We ran DFT-r2SCAN on As on In's site near the interface of Al2O3 on In-terminated InAs(001) (6.8 Å into the InAs from interface 1, the upper cation-terminated (001) face of InAs against Al2O3, at a site bonded to 4 As) (remark: one site in one model; one charge is only metastable; the same calculation in HSE06 missed its lab check) and found that its trap energy E_T − E_V for the +2/+1 transition, with respect to the InAs valence band is 0.24 eV and its trap energy E_T − E_V for the +1/0 transition, with respect to the InAs valence band is 0.31 eV.